According to optB88-vdW, intermetallic Co2PtCu4 in P1 has a magnetization M of 0.5 μ_B/atom.

According to GGA-PBEsol, barium cobalt oxide (BaCoO2) in P3_121 has a magnetization M of 0.8 μ_B/atom.

At the GAM level, Rb2P2MnS6 in P2_1/c shows a magnetization M of 0.5 μ_B/atom.

At the GGA-PBEsol level, the (0001) surface of CrRh3 in P63/mmc (6.3 Å film) (remark: doubtful) shows a magnetization M of 0.1 μ_B/atom.